Computed values

When RuNi3Si4 (#6) is calculated with MACE-MPA-0 (machine-learned potential), the energy of formation is -0.53 eV per atom.